First-principles data

Within DFT-PBEsol, Au2MgZnPt8 (Cm) is found to have a mean distance from Mg to its 12 nearest neighbours of 2.795 Å and a mean distance from Zn to its 12 nearest neighbours of 2.781 Å.